Crystal & Symmetry & Method & Near-Fermi-level density of states (DOS, window half-width ≈ 0.2 eV) [states/eV per atom] \\
\hline
Zr2TiGe6 & C222 & r2SCAN+SOC & 0.412 \\